Q: What does r2SCAN-D4//ωB97X-D3(BJ) give for the gas-phase dissociative electron attachment e⁻ + AlMe(tBu) → AlMe + tBu⁻ (remark: not checked against measurements)?
A: The thermochemical threshold energy at 0 K is 1.60 eV.

Q: What does ωB97M-V//ωB97X-D3(BJ) give for the Si(SiH3)⁻ + SiH3 channel of dissociative attachment to Si(SiH3)2 in the gas phase (remark: not checked against measurements)?
A: The thermochemical threshold energy at 0 K is 1.09 eV.

Q: What does PBE0-D3(BJ)//ωB97X-D3(BJ) give for the O-loss channel forming OsF3⁻ in DEA to gaseous OsOF3 (remark: not checked against measurements)?
A: The thermochemical threshold energy at 0 K is 2.71 eV.

Q: What does CCSD(T)//ωB97X-D3(BJ) give for the gas-phase dissociative ionization e⁻ + SiMe(NHMe) → SiMe + NHMe⁺ (rearranged) + 2 e⁻ (remark: not checked against measurements)?
A: The thermochemical threshold energy at 0 K is 10.28 eV.